Calculations on Cd$_3$Hg$_3$SeS$_2$Te$_3$ (Cm) with HSE (remark: doubtful: it includes the strain energy of another functional's geometry) yield an enthalpy of mixing ΔH$_{mix}$ from the R3m end members CdHgSeTe and CdHgSTe of -0.431 meV per atom.

With HSE, we obtain for Cd$_3$Hg$_3$Se$_2$STe$_3$ (Cm) (remark: doubtful: it includes the strain energy of another functional's geometry) an enthalpy of mixing ΔH$_{mix}$ from the R3m end members CdHgSeTe and CdHgSTe of -0.515 meV per atom.